Within LAK on r²SCAN geometries, an O atom (of a hydroxyl; neighbours In at 2.16 Å (which has 6 O), In at 2.19 Å (6 O), In at 2.40 Å (4 O); H at 0.970 Å; 0.97 Å from the defect) at interstitial H (charge -1; as a hydroxyl; nearest metals In at 2.5 Å, In at 2.5 Å, In at 2.6 Å, In at 2.8 Å and Ga at 3.0 Å) in amorphous indium gallium oxide with an atomic In:Ga ratio of 1:1 (remark: such values missed their lab check; a learned potential made the glass; metals trap two of the electrons, and in HSE06 such forms are almost never as stable as charge +1; includes a lasting rearrangement of the glass) is found to have a quadrupole coupling C_Q of ¹⁷O of -6.38 MHz and a field-gradient asymmetry η of 0.20.
The Se recoil in tungsten diselenide (WSe$_{2}$) (2H stacking, CN = 3 (W), 150-atom cell, 0 K, cell parameters from r2SCAN+rVV10, launched about 3° from a bond line but away from the bonded atom, 98° off the nearest bond, 133° to c, miss distance 2.3 Å from the Se atom 3.0 Å in front, one MD trajectory, 10.9 eV PKA) was studied in PBEsol on r²SCAN geometries (remark: not checked against measurements), where its energy stored in the relaxed damage equals 6.26 eV.
Within HSE06 on r²SCAN geometries, GaN (space group P63mc) doped with 2.7×10²¹ cm⁻³ As (6.25% of the N sublattice) (periodically doped with neutral impurities, r2SCAN cell parameters from before doping, excluding SOC) (remark: not checked against measurements; the valence band edge is ill-defined) is found to have a shift on doping of the lowest level into which the valence band edge splits of -0.242 eV, a spectral weight of the lowest level into which the valence band edge splits of 62 %, a shift on doping of the second-lowest level into which the valence band edge splits of 1.307 eV and a spectral weight of the second-lowest level into which the valence band edge splits of 28 %.
An O atom (bonded to C, and to Hf of the surface) of intact adsorbed Mo(CO)6 on amorphous HfO$_{2}$ surface at a coverage of 6.7 F atoms per nm² (surface coverage 0.84 nm⁻²) was studied in HSE06 ΔSCF on r²SCAN+rVV10 geometries (remark: its lab check passed, but had no case like this; one small patch, and a learned potential made the glass; the surface is metastable, as it has a lower form), where its core-level O 1s binding energy (from the vacuum level of the adsorbate-free surface, calibrated to one measured line) equals 539.76 eV and its core-level O 1s binding-energy shift (relative to the substrate's own line) equals 4.14 eV.
Within transition-state theory on r²SCAN+rVV10, the reaction H2O(g) → OH* + H* (dissociative adsorption) at the two atoms of one dimer (bare Ge and bare Ge) on Ge(001)-(2×1) with all other surface sites capped by Cl (2.56 nm² surface cell) (remark: this method missed its lab check on barriers) is found to have a log10 of the rate of crossing the barrier in s⁻¹ (from the gas at 1 Torr, per free site, 300 °C) of 2.8, a log10 of the rate of crossing the barrier in s⁻¹ (from the gas at 1 Torr, per free site, 400 °C) of 2.7, a log10 of the rate of crossing the barrier in s⁻¹ (from the gas at 1 Torr, per free site, 500 °C) of 2.7, a log10 of the rate constant of crossing the barrier in s⁻¹ (from the adsorbed state, 300 °C) of 4.1, a log10 of the rate constant of crossing the barrier in s⁻¹ (from the adsorbed state, 400 °C) of 5.4 and a log10 of the rate constant of crossing the barrier in s⁻¹ (from the adsorbed state, 500 °C) of 6.4.
V_O near the a-La$_{2}$O$_{3}$/a-SiO$_{2}$ interface (within a-SiO$_{2}$, 3.3 Å beyond interface 1, first shell of 2 Si) was studied in HSE06 (remark: one site in one model; a metastable level; this method missed its lab check; includes rebonding), where its vertical level above valence band of amorphous La2O3 (charge +1 to 0) equals 3.48 eV, its relaxation energy after the vertical transition (charge +1 to 0) equals 3.21 eV and its mass-weighted displacement ΔQ between the charge states (+1/0) equals 10.9 amu^½ Å.
Within transition-state theory on HSE06-D3(BJ)//r²SCAN+rVV10, the etch step COF2(g) → COF (on 1 O) + F (on 1 W) (COF2 breaking its C-F bond) on clean monoclinic WO$_{3}$(001) surface (1.08 nm² surface cell) (remark: not checked against measurements) is found to have a log10 of the rate of crossing the barrier in s⁻¹ (from the gas at 1 Torr, per free site, 25 °C) of -14.8, a log10 of the rate of crossing the barrier in s⁻¹ (from the gas at 1 Torr, per free site, 250 °C) of -8.3, a log10 of the rate of crossing the barrier in s⁻¹ (from the gas at 1 Torr, per free site, 600 °C) of -4.7, a log10 of the rate constant of crossing the barrier in s⁻¹ (from the adsorbed state, 25 °C) of -12.8, a log10 of the rate constant of crossing the barrier in s⁻¹ (from the adsorbed state, 250 °C) of -2.3 and a log10 of the rate constant of crossing the barrier in s⁻¹ (from the adsorbed state, 600 °C) of 3.4.
Within harmonic transition-state theory on RPBE//rev-vdW-DF2, the dissociation of adsorbed H$_{2}$O$_{2}$ to adsorbed OOH and H on Ir(111) with 3.1 preadsorbed acetylacetonate ligands per nm² (1.61 nm² cell, acac: acetylacetonate) (remark: the layer has a lower arrangement that the search missed; the search may have missed a lower arrangement of the layer) is found to have a log10 of the forward rate constant in s⁻¹ (200 °C) of 1.3, a log10 of the forward rate constant in s⁻¹ (300 °C) of 3.0 and a log10 of the forward rate constant in s⁻¹ (400 °C) of 4.3.
Within HSE06-D3(BJ)//r²SCAN+rVV10, the reaction O-H* + (O)2SiHCl* → (O)3SiH* + HCl (later ligand exchange; following O-H* + SiHCl3 → O-SiHCl2* + HCl and then O-H* + O-SiHCl2* → (O)2SiHCl* + HCl; the grafted Si is bonded to two O of the surface) on α-Al$_{2}$O$_{3}$(0001), hydroxylated, 15.3 bridging OH groups/nm² (1.37 nm² surface cell) (remark: r2SCAN+rVV10 missed its lab check on barriers; the saddle covers only part of the step) is found to have an activation barrier of 0.74 eV and an overall barrier (largest rise from any state to a later one, desorption included) of 0.90 eV.
Within PBEsol on r²SCAN geometries, Sn migration by the vacancy mechanism in W (space group Pm-3n) (on W's site, paired with a vacancy of W) (remark: not checked against measurements) is found to have a migration barrier (in all three dimensions) of 3.32 eV, a top of the highest hop in which the guest moves (above the lowest guest-vacancy pair) of 1.39 eV and a solute-vacancy binding energy (positive if they attract) of 0.89 eV.
Within PBEsol on HSE06 geometries, substitutional Cr on the Zn site (CrZn) in wurtzite zinc oxide (space group P6$_{3}$mc) (charge +1, spin 3/2, about Cs symmetry, nucleus: Zn with 4 O at 1.95 to 1.99 Å, 3.32 Å from the atom with the most spin, mean of 2 alike) is found to have a quadrupole coupling eQVzz/h of ⁶⁷Zn of 9.77 MHz and a net spin on the atom (in its Voronoi cell) of 0.012 electrons.
Within HSE06, a Ge atom (bonded to 3 Si at 2.41 to 2.56 Å; 2.1 Å from the defect's centre; 0.7 Å into the Si0.5Ge0.5 from the interface) at a Si vacancy (charge 0; 2.1 Å into the Si0.5Ge0.5 from the interface) in a stack of pseudomorphic Si0.5Ge0.5 on Si(001) (remark: one small model of the interface) is found to have an intrinsic-atomic-orbital (IAO) charge of Ge (ground state) of -0.09 e.
A Mg atom (bonded to 5 C, and to 2 Ni and Al of the surface) of adsorbed MgCp2 (with a ligand detached from its metal) on pristine NiAl (110) facet (surface coverage 1.08 nm⁻²) was studied in r²SCAN+rVV10 (remark: partly dissociated, with a bond stretched by over 18%), where its shortest bond length Mg-C equals 2.36 Å, its longest bond length Mg-C equals 2.44 Å, its shortest bond length Mg-Ni (to the surface) equals 2.65 Å, its longest bond length Mg-Ni (to the surface) equals 2.87 Å, its bond length Mg-Al (to the surface) equals 2.93 Å and its height above the adsorbate-free surface's top heavy atom equals 2.2 Å.
The P–S complex (PSi–SC) in 4H-silicon carbide (4H polytype, charge +1, on the Si site with 4 C at 1.88 to 1.89 Å and the C site with 4 Si at 1.88 to 1.90 Å, atom: P with 3 C at 1.81 Å and 3 Si at 2.47 to 2.48 Å, part of the defect) was studied in PBEsol ΔSCF on r²SCAN geometries (remark: such values missed their lab check, which had only other elements), where its core-level P 2p binding-energy shift (relative to P on Si's site at charge +1) equals -1.60 eV.
The N recoil in boron nitride (BN) (hexagonal BN structure, atom with 3 B neighbours, 192 atoms at 0 K, lattice from r2SCAN+rVV10, recoil direction [1 -0.27 -0.73 -0.74] (64° from a bond), passing 0.7 Å from the B atom 4.0 Å along the path, one run with a 29.7 eV recoil) was studied in r²SCAN molecular dynamics, where its potential energy over the perfect crystal's (at 26.34 fs) equals 19.01 eV, its potential energy over the perfect crystal's (at 40.08 fs) equals 20.80 eV, its potential energy over the perfect crystal's (at 58.44 fs) equals 21.70 eV, its potential energy over the perfect crystal's (at 87.14 fs) equals 19.41 eV, its potential energy over the perfect crystal's (at 130.48 fs) equals 17.08 eV and its potential energy over the perfect crystal's (at 195.22 fs) equals 15.88 eV.
A Ga atom (bonded to 5 O; 2.64 Å from the defect) at interstitial H (charge +1; as a hydroxyl; nearest metals Ga at 2.5 Å, Ga at 2.6 Å, Ga at 2.8 Å, Ga at 2.9 Å and In at 3.1 Å) in amorphous indium gallium oxide with an atomic In:Ga ratio of 1:2 was studied in r2SCAN (remark: such values missed their lab check; a learned potential made the glass; includes a lasting rearrangement of the glass), where its quadrupole coupling C_Q of ⁷¹Ga equals 15.5 MHz and its field-gradient asymmetry η equals 0.45.
the reaction H2* + Cl* → HCl* + H* on Ni/Si-terminated NiSi(111) precovered with 6.9 Cl per nm² (1.16 nm² cell) was studied in RPBE//rev-vdW-DF2, where its energy of the transition state less that on the clean surface, both relative to the gas equals 0.87 eV.
Within ωB97M(2) with measured sublimation enthalpies, the reaction Al(C2H5)3(g) + 1/2 [NiCl2]2(g) → Ni(s) + Al(C2H5)Cl2(g) + C2H4(g) + C2H6(g) (remark: the same calculation in ωB97M-V missed its lab check) is found to have a reaction enthalpy at 298 K of -2.48 eV.
perovskite BaTiO3 with 1 W for Ti and 1 Ba vacancy in 8 formula units (lowest arrangement found, stress-free, space group R3m) was studied in r²SCAN+rVV10 (remark: not checked against measurements), where its largest displacement of O from its ideal site equals 0.10 Å.
Within a collision-limit estimate on CCSD(T)//PBE0-D3(BJ), the gas-phase reaction HfCl3(OSiH3) → HfCl2(OSiH3) + Cl (remark: not checked against measurements) is found to have a log10 of an upper bound on the high-pressure rate constant in s⁻¹ (200 °C) of -38.5, a log10 of an upper bound on the high-pressure rate constant in s⁻¹ (300 °C) of -28.8 and a log10 of an upper bound on the high-pressure rate constant in s⁻¹ (400 °C) of -21.9.
Substitutional Ge on the As site (GeAs) in zincblende aluminum arsenide (1 × 10^20 defects per cm^3, each with charge +1 and 2 unpaired electrons, no phonon scattering by free carriers) was studied in r²SCAN + T-matrix and Boltzmann transport (remark: this method missed its lab check on dopants that give free carriers; the defect's scattering is probably a little low; leaves out scattering by the defect's spin or reorientation; rough, as its electronic state depends on the k-points; sensitive to a small gap between the defect's levels), where its lattice thermal conductivity at 300 K (with only the defect's force-constant change) equals 34.0 W/(m K).
Substitutional Ni on the Al site (NiAl) in magnesium aluminate spinel (space group Fd-3m) was studied in HSE06 (remark: a further charge may be stable; this method missed its lab check), where its highest stable charge equals 1 e.
Within ωB97M-V/SMD//B3LYP-D4, the aqueous cleavage of the Zr-O bond of Zr(OSiH3)2(OH)-OSiH3 (a cluster model of a silicate of Zr) by F⁻ (3 further explicit waters, etchant at 1 mol/L, a path on which the metal first binds the new group) (remark: this method missed its lab check; includes the metal's uptake of water; the metal may hold too few waters; forms with a further bridge, which can be much lower, were left out) is found to have a Gibbs energy of the product complex relative to the separated reactants (25 °C) of -29.5 kJ/mol.
Within HSE06 on r²SCAN geometries, a Zn atom (neighbours O at 1.97, 1.99 and 2.02 Å; H at 1.66 Å; nearest metal Zn at 3.02 Å; 1.66 Å from the defect) at an O vacancy holding one H (charge -1; as H on metal; the missing O was bonded to 2 In and 2 Zn; nearest metals In at 1.7 Å, Zn at 1.9 Å, In at 2.1 Å, Zn at 2.4 Å and Ga at 3.4 Å) in InGaZnO$_{4}$ quenched into the amorphous state at 3 K ps⁻¹ (remark: such values missed their lab check; a learned potential made the glass; it may ionize in a larger cell; metals trap two of the electrons, and in HSE06 such forms are almost never as stable as charge +1) is found to have a quadrupole coupling C_Q of ⁶⁷Zn of 14.6 MHz and a field-gradient asymmetry η of 0.25.
the aqueous cleavage of the Si-O bond of Si(CH3)2-O in the ring Si(CH3)2O(SiH2O)3 (a cluster model of a low-k organosilicate) by acid hydrolysis with H3O⁺ (3 additional explicit water molecules, 1 M etchant, associative mechanism) was studied in ωB97M-V/SMD//B3LYP-D4 (remark: this method missed its lab check; probably too high, as the hydronium must stay beside the bond), where its Gibbs energy of the reactant complex relative to the separated reactants (25 °C) equals 37.5 kJ/mol, its Gibbs energy of the first transition state relative to the separated reactants (Si-O forms and 2 H transfers, 25 °C) equals 100.1 kJ/mol and its Gibbs energy of the product complex relative to the separated reactants (25 °C) equals 52.9 kJ/mol.
The reaction Si-O + NH3 → Si-NH2 + H-O of one molecule with one Si-O bond in vitreous HfSiO$_{4}$ (lowest of all such bonds tested) was studied in rev-vdW-DF2 on r²SCAN+rVV10 geometries (remark: the same calculation in r2SCAN+rVV10 missed its lab check on reaction energies; a learned potential made the glass; the search is unsure in glasses with a metal), where its reaction energy (from the free gas and the empty glass, negative if favourable) equals -0.54 eV.
Within LAK on r²SCAN geometries, an In atom (neighbours O at 2.08, 2.10 and 2.11 Å; H at 1.77 and 2.19 Å; nearest metal Ga at 3.19 Å; 1.77 Å from the defect) at an O vacancy holding two H (charge 0; as two H on metals; the missing O was bonded to 1 In and 2 Ga; nearest metals In at 1.9 Å, Ga at 2.0 Å, Ga at 2.5 Å, Ga at 3.2 Å and Ga at 3.6 Å) in amorphous indium gallium zinc oxide with an atomic ratio of In:Ga:Zn = 2:3:1 (remark: such values missed their lab check, which had only other elements; a learned potential made the glass; includes a lasting rearrangement of the glass) is found to have a quadrupole coupling C_Q of ¹¹⁵In of -256 MHz and a field-gradient asymmetry η of 0.32.
Within transition-state theory on RPBE//r²SCAN+rVV10, the reaction O-Si(OMe)3* + H2O → O-Si(OH)(OMe)2* + MeOH (co-reactant's ligand exchange; following O-H* + Si(OMe)4 → O-Si(OMe)3* + MeOH; the grafted Si is bonded to one O of the surface) on OH-covered a-SiO$_{2}$ with 4.1 OH nm⁻² (1.45 nm² surface cell) (remark: r2SCAN+rVV10 missed its lab check on barriers; a higher saddle may lie on the way; one patch of a glass that a learned potential made) is found to have a log10 of the rate of crossing the barrier in s⁻¹ (from the gas at 1 Torr, per free site, 100 °C) of -14.6, a log10 of the rate of crossing the barrier in s⁻¹ (from the gas at 1 Torr, per free site, 200 °C) of -11.4, a log10 of the rate of crossing the barrier in s⁻¹ (from the gas at 1 Torr, per free site, 300 °C) of -9.2 and a log10 of the rate of crossing the barrier in s⁻¹ (from the gas at 1 Torr, per free site, 400 °C) of -7.7.
Migration of the O interstitial in tantalum diboride (TaB$_{2}$) (space group P6/mmm) (in the (001) plane, along the fastest axis) was studied in RPBE + harmonic transition-state theory on rescaled r²SCAN geometries and vibrations (remark: not checked against measurements; the real crystal is probably full of vacancies, unlike this ideal one; a lower path may have been missed; most of the impurity would be trapped at vacancies, so a measured diffusivity would be lower), where its log10 of the diffusivity in m²/s (100 °C) equals -18.0, its log10 of the diffusivity in m²/s (400 °C) equals -13.0, its log10 of the diffusivity in m²/s (800 °C) equals -10.7, its activation energy of diffusion (Arrhenius slope at 400 °C) equals 0.83 eV and its log10 of the diffusion prefactor D0 in m²/s (400 °C) equals -6.9.
the elementary step *RuCl4 + *Al → *RuCl3 + *AlCl on the Al–Ru-terminated (110) surface of RuAl was studied in rev-vdW-DF2, where its Ru-Cl distance in the transition state (breaking bond) equals 2.66 Å, its Cl-Al distance in the transition state (forming bond) equals 2.54 Å, its magnitude of the transition state's imaginary frequency (rigid slab) equals 101 cm-1, its net Bader charge on the adsorbate in the transition state equals -0.99 e and its zero-point correction to the forward barrier equals -0.05 eV.
Within PBEsol on r²SCAN+rVV10 geometries, a shorted capacitor of polar (Pca21) HfO2 (001) between Ti-ended TiN(111) electrodes (8 cation planes thick, rock-salt TiN strained to fit the film, abrupt single-domain model, polarization counted from cubic fluorite, with 1/2 O added for each outermost cation at its top interface, polarized away from the top interface) (remark: not checked against measurements) is found to have an out-of-plane electric field in the film (negative if it opposes the polarization) of 1.8 MV/cm.
a Si dangling bond (backed by three C) near the interface of SiO2 on the polar faces of 4H-SiC (model 3) (0.6 Å into the 4H-SiC from interface 1, the Si face, (0001), of 4H-SiC against SiO2, total charge 0, reaction: Si-H → bare Si + H on a nearby anion) was studied in RPBE (remark: one path at one site in one model; the same calculation in HSE06 missed its lab check), where its forward barrier equals 3.05 eV, its reverse barrier equals 0.00 eV and its reaction energy (final less initial state) equals 3.04 eV.